First-principles data

| Crystal | Space group | System | Theory | Result |
|---|---|---|---|---|
| PtAsF | - | sheet, +3% uniaxial strain in its plane, at right angles to a shortest lattice vector, other dimensions held | DFT (LDA) | min. optical phonon freq. at Γ (imag. as negative) 182.7 cm-1 |
| hexagonal zinc telluride | P63mc | under uniaxial strain of -2% in the [0001] direction | bond-order (force field) | min. optical phonon freq. at Γ (imag. as negative) 61.09 cm-1 |
| trimagnesium diarsenide (Mg3As2) | Pn-3m | biaxially strained by +1.6% in the (001) plane | DFT-PBEsol | min. optical phonon freq. at Γ (imag. as negative) -46.95 cm-1 |
| Ge3O8Si | C2 | biaxially strained by +1.6% in the (010) plane | DFT-PBE | min. optical phonon freq. at Γ (imag. as negative) 54.74 cm-1; orientationally averaged electronic relative permittivity εr,∞ 2.677; long-wavelength index of refraction (isotropic average) 1.636 |
| MoSe9Te2 | Cmmm | - | PET-MAD-S 1.6 (machine-learned potential) | min. optical phonon freq. at Γ (imag. as negative) -289.5 cm-1 |
| Ge3Si | P3m1 | +5.4% [1-100]/[0001] shear strain | DFT-PBEsol | min. optical phonon freq. at Γ (imag. as negative) 57.06 cm-1 |
| O4SiV | I41md | - | DFT-PBEsol | min. optical phonon freq. at Γ (imag. as negative) 194.5 cm-1 |
| CuH | P63mc | +2% biaxial strain in the (10-10) plane | DFT-PBEsol | min. optical phonon freq. at Γ (imag. as negative) 86.17 cm-1 |
| C2SiTi | P3m1 | - | PET-MAD-S 1.6 (machine-learned potential) | min. optical phonon freq. at Γ (imag. as negative) 123.0 cm-1 |
| wurtzite CdSe | P63mc | -0.8% biaxial strain in the (11-20) plane | PBE+D3(BJ) | min. optical phonon freq. at Γ (imag. as negative) 25.89 cm-1 |
| AlC2Mo3 MAX phase | - | - | PET-OMat-S (machine-learned potential) | min. optical phonon freq. at Γ (imag. as negative) 54.74 cm-1 |
| Mg3Y2In3 | P-6m2 | - | PET-OMat-S (machine-learned potential) | min. optical phonon freq. at Γ (imag. as negative) -113.6 cm-1 |
| Ge2Si | C2/m | at 8 GPa | PET-OMat-S (machine-learned potential) | min. optical phonon freq. at Γ (imag. as negative) 78.71 cm-1 |
| LaSnScTiO6 | F-43m | - | SevenNet-0 (machine-learned potential) | min. optical phonon freq. at Γ (imag. as negative) -222.7 cm-1 |
| C | - | sheet, +1.2% biaxial strain in its plane | LCBOP (force field) | min. optical phonon freq. at Γ (imag. as negative) 827.5 cm-1 |
| Ge3Se3SnTe | Pm | - | rev-vdW-DF2 | min. optical phonon freq. at Γ (imag. as negative) 20.75 cm-1 |